{"formula": "V3O5F", "sg": "P-1", "xc": "r²SCAN+U", "nearest neighbours (V–O) [Å]": 1.74, "nearest neighbours (V–F) [Å]": 2.03}
{"formula": "Na2Pb2MgO6", "sg": "C2/m", "xc": "r2SCAN meta-GGA", "nearest neighbours (Mg–O) [Å]": 2.07, "nearest neighbours (Pb–O) [Å]": 2.18, "nearest neighbours (Na–O) [Å]": 2.40}
{"formula": "intermetallic CaY2", "sg": "I4/mmm, No. 139", "xc": "r2SCAN meta-GGA", "nearest neighbours (Y–Y) [Å]": 3.47, "nearest neighbours (Ca–Ca) [Å]": 3.78}
{"formula": "K3NaTh2Te6 (potassium sodium thorium telluride)", "sg": "C2/m, No. 12", "xc": "r²SCAN+rVV10", "nearest neighbours (Th–Te) [Å]": 2.97, "nearest neighbours (Na–Te) [Å]": 3.25, "nearest neighbours (K–Te) [Å]": 3.44}